First-principles data

C12H12ClNO3 (P-1) | r²SCAN+rVV10 | average Bader volume of C 9.2 Å³ | average Bader volume of H 6.2 Å³ | average Bader volume of O 16.4 Å³ | average Bader volume of N 12.7 Å³ | average Bader volume of Cl 29.1 Å³
AgCdInF6 (P42nm) | r2SCAN meta-GGA | average Bader volume of Ag 20.0 Å³ | average Bader volume of Cd 14.8 Å³ | average Bader volume of In 11.4 Å³ | average Bader volume of F 15.6 Å³
SrBiSe3 (C2/m) | r²SCAN+rVV10 | average Bader volume of Sr 21.8 Å³ | average Bader volume of Bi 25.4 Å³ | average Bader volume of Se 37.1 Å³
In3Ga3Sn8 (Immm) | r2SCAN meta-GGA | average Bader volume of In 26.2 Å³ | average Bader volume of Ga 19.8 Å³ | average Bader volume of Sn 28.5 Å³
K4TeO5 (I4) | r2SCAN meta-GGA | average Bader volume of K 20.0 Å³ | average Bader volume of Te 11.4 Å³ | average Bader volume of O 17.5 Å³
La3YCu2 (Pmc21) | r2SCAN meta-GGA | average Bader volume of La 27.6 Å³ | average Bader volume of Y 21.4 Å³ | average Bader volume of Cu 30.2 Å³
MgCo2Mn4O12 (C2) | r²SCAN+U+rVV10 | average Bader volume of Mg 5.2 Å³ | average Bader volume of Co 7.2 Å³ | average Bader volume of Mn 6.6 Å³ | average Bader volume of O 12.4 Å³
La2ZnMoO6 (P-1) | r²SCAN+U | average Bader volume of La 18.1 Å³ | average Bader volume of Zn 8.4 Å³ | average Bader volume of Mo 10.2 Å³ | average Bader volume of O 12.3 Å³
Dy2Ni3B6 (Cmmm) | r2SCAN meta-GGA | average Bader volume of Dy 13.6 Å³ | average Bader volume of Ni 11.3 Å³ | average Bader volume of B 8.9 Å³
Fe5Rh2Pd2 (C2/m) | r2SCAN meta-GGA | average Bader volume of Fe 11.3 Å³ | average Bader volume of Rh 16.0 Å³ | average Bader volume of Pd 15.9 Å³
V12Pt3Si (Pmmm) | r2SCAN meta-GGA | average Bader volume of V 10.9 Å³ | average Bader volume of Pt 22.3 Å³ | average Bader volume of Si 18.0 Å³
Yb2RhIrO6 (C2/m) | r2SCAN meta-GGA | average Bader volume of Yb 11.6 Å³ | average Bader volume of Rh 11.8 Å³ | average Bader volume of Ir 12.7 Å³ | average Bader volume of O 10.5 Å³